Computed values

Si-rich a-SiN:H with 13 at.% H (Si52N56H16 model), one triplet O2 molecule; r²SCAN+rVV10 (remark: not checked against measurements; the glass is a bond-switching model; the search can miss sites where the gas takes an electron or reacts); median lowest-site insertion energy E_ins (5 cells, free-gas reference, negative = bound): -0.19 eV; dissolution energy at the most favorable site including zero-point energy (referenced to the free gas, negative for binding, median across 5 cells): -0.16 eV
non-crystalline SiOₓ of composition x = 1.75 (Si40O70 cell), one He atom; PBE0-D3(BJ) on r²SCAN+rVV10 geometries (remark: not checked against measurements; the glass is a bond-switching model; in some cells a structure isn't fully relaxed); median lowest-site insertion energy E_ins (5 cells, free-gas reference, negative = bound): -0.06 eV
boron-doped amorphous silica (4 B per 15 Si, Si30B8O72 supercell), one H2O molecule; r²SCAN+rVV10 (remark: not checked against measurements; the glass is a bond-switching model); median lowest-site insertion energy E_ins (5 cells, free-gas reference, negative = bound): -0.59 eV; dissolution energy at the most favorable site including zero-point energy (referenced to the free gas, negative for binding, median across 5 cells): -0.45 eV
glassy GeS2, one NH3 molecule; rev-vdW-DF2 on r²SCAN+rVV10 geometries (remark: not checked against measurements; a learned potential made the glass); median lowest-site insertion energy E_ins (5 cells, free-gas reference, negative = bound): -1.07 eV
glassy CaMgSi2O6, one He atom; r²SCAN+rVV10 (remark: not checked against measurements; a learned potential made the glass); median lowest-site insertion energy E_ins (5 cells, free-gas reference, negative = bound): 0.04 eV; dissolution energy at the most favorable site including zero-point energy (referenced to the free gas, negative for binding, median across 5 cells): 0.08 eV
glassy Sc2O3, one Ne atom; r²SCAN on r²SCAN+rVV10 geometries (remark: not checked against measurements; a learned potential made the glass); median lowest-site insertion energy E_ins (5 cells, free-gas reference, negative = bound): 0.91 eV